DFT results

TiTaNiGa5 (P4/mmm); r²SCAN; density: 8.801 g/cm³; mean distance to the nearest neighbour: 2.650 Å; lattice constant a: 3.748 Å; lattice constant c: 8.544 Å; mean distance from the Ga site to its 12 nearest neighbours: 2.793 Å
GdScSn (I4/mmm); GGA-PBEsol; density: 6.818 g/cm³; mean distance to the nearest neighbour: 3.079 Å; lattice constant a: 4.392 Å; lattice constant c: 16.21 Å; mean distance from the Sn site to its 9 nearest neighbours: 3.119 Å
ZnCuAg3 (Cm); r²SCAN; density: 9.714 g/cm³; mean distance to the nearest neighbour: 2.697 Å; lattice constant a: 8.643 Å; lattice constant b: 12.02 Å; lattice constant c: 6.042 Å; β of the conventional cell: 132.3 °
Zr4GeCdC2 (P-6m2); r²SCAN; density: 6.811 g/cm³; mean distance to the nearest neighbour: 2.489 Å; lattice constant a: 3.342 Å; lattice constant c: 14.47 Å; mean distance from the Ge site to its 12 nearest neighbours: 3.121 Å
Ta3VNi2 (Fmm2); r²SCAN; density: 13.31 g/cm³; mean distance to the nearest neighbour: 2.518 Å; lattice constant a: 4.778 Å; lattice constant b: 8.644 Å; lattice constant c: 8.596 Å; mean distance from the Ni site to its 10 nearest neighbours: 2.548 Å
SrTiSb2O8 (C2/c); r²SCAN; density: 4.653 g/cm³; mean distance to the nearest neighbour: 1.942 Å; lattice constant a: 16.70 Å; lattice constant b: 5.803 Å; lattice constant c: 8.408 Å; β of the conventional cell: 117.4 °
Hf2WRu3Si3 (Amm2); r²SCAN; density: 11.47 g/cm³; mean distance to the nearest neighbour: 2.519 Å; lattice constant a: 3.695 Å; lattice constant b: 10.95 Å; lattice constant c: 6.646 Å; mean distance from the Hf site to its 11 nearest neighbours: 2.838 Å
MgHg4Zn2Se7 (Imm2); r²SCAN; density: 6.624 g/cm³; mean distance to the nearest neighbour: 2.574 Å; lattice constant a: 4.223 Å; lattice constant b: 4.229 Å; lattice constant c: 42.40 Å; mean distance from the Se site to its 4 nearest neighbours: 2.602 Å
LaCoAl6 (P4/mmm); r²SCAN; density: 4.033 g/cm³; mean distance to the nearest neighbour: 2.574 Å; lattice constant a: 4.205 Å; lattice constant c: 8.377 Å; mean distance from the Al site to its 5 nearest neighbours: 2.593 Å
HgBH5 (C2/c); HSE; density: 4.724 g/cm³; mean distance to the nearest neighbour: 1.395 Å; lattice constant a: 7.041 Å; lattice constant b: 7.325 Å; lattice constant c: 6.637 Å; β of the conventional cell: 117.3 °
MgSnZn4O6 (P3); GGA-PBEsol; density: 5.378 g/cm³; mean distance to the nearest neighbour: 1.993 Å; lattice constant a: 5.723 Å; lattice constant c: 5.448 Å; mean distance from the Sn site to its 4 nearest neighbours: 2.202 Å
Y2PtZnO6 (R-3); HSE; density: 7.372 g/cm³; mean distance to the nearest neighbour: 2.054 Å; lattice constant a: 5.578 Å; lattice constant c: 13.40 Å; mean distance from the Pt site to its 6 nearest neighbours: 2.004 Å
AuSi4 (Ccce); r²SCAN; density: 6.321 g/cm³; mean distance to the nearest neighbour: 2.452 Å; lattice constant a: 5.597 Å; lattice constant b: 10.30 Å; lattice constant c: 5.639 Å; mean distance from the Si site to its 4 nearest neighbours: 2.512 Å
Ti6Al2C (Fm-3m); GGA-PBEsol; density: 4.312 g/cm³; mean distance to the nearest neighbour: 2.264 Å; lattice constant a: 8.163 Å; mean distance from the Ti site to its first shell of neighbours: 2.086 Å
ErAlSi2 (P-3m1); GGA-PBEsol; density: 5.475 g/cm³; mean distance to the nearest neighbour: 2.552 Å; lattice constant a: 4.071 Å; lattice constant c: 10.58 Å; mean distance from the Er site to its 9 nearest neighbours: 2.998 Å
MgAl2Se4 (Aem2); HSE; density: 3.665 g/cm³; mean distance to the nearest neighbour: 2.395 Å; lattice constant a: 8.174 Å; lattice constant b: 8.011 Å; lattice constant c: 10.91 Å